Simulation summary

With PBE, we obtain for VGaTe4 in P2/m a net moment of 0.00 μB per atom. Calculations on Zr2MoSe6 in C2/m with HSEsol (remark: not the ground state) yield a net moment of 0.22 μB per atom. With vdW-DF, we obtain for Ag6Mo in Fm-3m (in the MoHg6 lattice) a net moment of 0.60 μB per atom. Calculations on AlRuLa2O6 in P4/mmm (at p = 6 GPa) with PBE yield a net moment of 0.06 μB per atom. Calculations on Co4WNb in F-43m (-2.25% [110] uniaxial strain, lateral dimensions fixed) with PBEsol (remark: doubtful) yield a net moment of 0.01 μB per atom. With revPBE, we obtain for ZrVN2 in P4/mmm (at 2.5 GPa) a net moment of 0.28 μB per atom. Calculations on AuV6Si in Pm-3 with LDA yield a net moment of 0.00 μB per atom. Calculations on FeRbCs2F6 in Fm-3m with r2SCAN yield a net moment of 0.50 μB per atom. With WC, we obtain for hexagonal Fe3Ge a net moment of 1.54 μB per atom. Measurements on Fe3Ge (P63/mmc) find a saturation moment per atom of 1.65 μB (ε (hexagonal)). With r2SCAN, we obtain for beta-Co a net moment of 1.82 μB per atom. As measured, it has a saturation moment per atom of 1.753 μB (fcc, 0 K). With LDA, we obtain for a two-dimensional (2D) nanosheet of FeBr2 (ε_biax = +2% in plane) a net moment of 1.33 μB per atom. With r2SCAN, we obtain for FeCoPt2 in I-4m2 (on the lattice of FeCoNi2) a net moment of 1.31 μB per atom. With r2SCAN, we obtain for NaNiF3 in Pm-3m (in the NiHgF3 lattice) a net moment of 0.39 μB per atom. Measurements on unstrained NaNiF3 (phase not stated) find a saturation moment per atom of 0.0118 μB (in a saturating field, 77 K, weak ferromagnetic moment of canted antiferromagnet). Calculations on Fe4N in Pm-3m with r2SCAN yield a net moment of 2.12 μB per atom. As measured, it has a saturation moment per atom of 1.77 μB (γ′, antiperovskite, 0 K). With PBE+U, we obtain for CoP2O6 in P42/mnm a net moment of 0.33 μB per atom. Calculations on VZrCl6 in Fm-3m (in the ZrTaCl6 lattice) with r2SCAN yield a net moment of 0.38 μB per atom. Calculations on NiMnBa4O6 in Cc with r2SCAN yield a net moment of 0.25 μB per atom. Calculations on RuTiSrBaO6 in P4mm ((110) biaxial strain, ε = -0.75%) with vdW-DF2 (remark: doubtful) yield a net moment of 0.04 μB per atom. With PBE, we obtain for V3MnLi2O8 in R3m (at p = 8 GPa) a net moment of 0.57 μB per atom. With PBE, we obtain for a two-dimensional (2D) nanosheet of VTiSe2Te2 a net moment of 0.22 μB per atom. Calculations on Co2Rb2Si2O7 in P-31m with r2SCAN yield a net moment of 0.46 μB per atom. Calculations on FeCa2TeO6 in Fm-3m (in the Sr2FeTeO6 lattice) with PBEsol yield a net moment of 0.41 μB per atom. Calculations on C14 Mn2Zr in P63/mmc (spins antiparallel between neighbouring (11-20) planes) with PBEsol yield a net moment of 0.00 μB per atom. Calculations on NiFeH4 in Cmmm with HSEsol yield a net moment of 0.38 μB per atom. With rev-vdW-DF2, we obtain for CoCl2 in C2/m (remark: not the ground state) a net moment of 0.00 μB per atom. Calculations on CoAg3 in Imm2 with PBEsol yield a net moment of 0.40 μB per atom. With PBEsol, we obtain for FeYO3 in Pm-3m a net moment of 0.50 μB per atom. Calculations on CoCu in P3m1 with revTPSS yield a net moment of 0.81 μB per atom. With LDA+U, we obtain for Mn2ZrTiO6 in R3 (remark: not the ground state) a net moment of 1.00 μB per atom. Calculations on Cr2TeO6 in P42/mnm with r2SCAN (remark: not the ground state) yield a net moment of 0.67 μB per atom. With PBEsol, we obtain for Ni4Dy3YSb4 in P-43m (at p = 12 GPa) a net moment of 1.25 μB per atom. Calculations on CrVO4-type PVO4 with PBEsol0 (remark: not the ground state) yield a net moment of 0.33 μB per atom.